[r²SCAN+rVV10] 1T-PtSe2-monolayer-supported Zn5 cluster, most stable three-dimensional or standing geometry: shortest Zn-Zn distance within the cluster = 2.50 Å, shortest distance to a surface Se atom = 2.65 Å, net Bader charge on the cluster = 1.22 e, net Hirshfeld spin moment on the cluster = 0.0 μB, adhesion energy against the free cluster frozen in this shape (positive if bound) = 2.28 eV